Simulation summary

Formula & Case & Functional & Remark & Result \\
\hline
amorphous Si3N4 & reaction Si-N + HCl → Si-Cl + H-N of one molecule with one Si-N bond, at one 1.68 Å bond picked as typical, with the attacked Si bonded to 4 N, and the leaving N to 3 Si at angles of 126° and 137° to the bond & r²SCAN+rVV10 & a learned potential made the glass; other bonds change too; the molecule splits at another bond first; the attacked bond doesn't fully break & ΔZPE of reaction (vs. free molecule + bare glass) 0.19 eV \\
H-passivated Si(001)-(2×1) with nonrebonded SB step edges & reaction H* + H* → H2(g) (recombinative desorption) at two neighbouring atoms of a step's edge (Si-H and Ge-H), lateral cell area of 4.73 nm² & r²SCAN+rVV10 & a state with two lone dangling bonds may have a lower, spin-polarized form; its electronic state is in doubt & ZPE(separated products) − ZPE(initial state) -0.15 eV \\
Pt(111) whose terrace holds 0.9 F atoms per nm² & etch step *Pt + *F → PtF(g) (the Pt is an adatom, and takes F from the terrace), A = 1.07 nm² per surface cell & r²SCAN+rVV10 & another form of the site takes a further ligand with no barrier; its electronic state is in doubt; the open-shell product is less sure & zero-point contribution to ΔE_rxn to the separated products -0.03 eV \\
otherwise H-covered Si(001)-2×1, with one Ga atom just under the site & reaction Ge2H6(g) → GeH3* + GeH3* (dissociative adsorption) at the two atoms of one dimer (bare Si and bare Si), 2.36 nm² cell & r²SCAN+rVV10 & other bonds change too; the product isn't quite the equation's & ΔZPE of reaction (separated reactants → product) -0.04 eV \\
(2×1) Si(100) with F on every dimer atom, one each & etch step (*Ge)SiF3 → *GeF + SiF2(g) (SiF2 leaving; once the site has reacted with 2 F2; Ge in place of two of the site's Si neighbours), A = 1.18 nm² per surface cell & r²SCAN+rVV10 & other bonds change too & zero-point contribution to ΔE_rxn to the separated products -0.10 eV \\
clean monoclinic HfO2(-111) surface & ligand transfer O* + CCl4 → O-CCl3* + Cl*, which hands Cl to a top Hf atom (originally bonded to 6 O), A = 1.31 nm² per surface cell & r²SCAN+rVV10 & the ligand ends on another atom & ΔZPE of reaction (separated reactants → product) 0.05 eV \\
bare tetragonal W2N(001), of the β-Mo2N type & etch step Cl2(g) → Cl (on 1 W) + Cl (on 2 W) (Cl2 breaking its Cl-Cl bond), A = 1.46 nm² per surface cell & r²SCAN+rVV10 & the surface is metastable, as it has a lower form & ΔZPE of reaction (separated reactants → product) 0.05 eV \\
a-AlN & reaction Al-N + HBr → Al-Br + H-N of one molecule with one Al-N bond, at one 2.06 Å bond picked as typical, with the attacked Al bonded to 4 N, and the leaving N to 5 Al at angles of 90°, 96°, 110° and 154° to the bond & r²SCAN+rVV10 & a learned potential made the glass; other bonds change too; the molecule falls apart with no barrier; the attacked bond doesn't fully break; includes a lasting rearrangement of the glass & ΔZPE of reaction (vs. free molecule + bare glass) 0.18 eV \\